{"compound": "HgSrSiSe4", "space_group": "Ama2", "method": "r2SCAN meta-GGA", "density [g/cm³]": 5.38, "energy above competing phases [meV/atom]": -13, "cohesive energy [eV/atom]": 3.44}
{"compound": "Nb3Sc2Si3", "space_group": "P63/mcm", "method": "r2SCAN meta-GGA", "remark": "the magnetic order is undecided", "magnetic moment [μB/atom]": 0.14}
{"compound": "Bi4O4Se3", "space_group": "Amm2", "method": "HSE06 hybrid DFT", "calculated least direct gap [eV]": 1.59}
{"compound": "Ag24RuP23S24", "space_group": "Cm", "method": "r2SCAN meta-GGA", "volume [Å³/atom]": 20.8}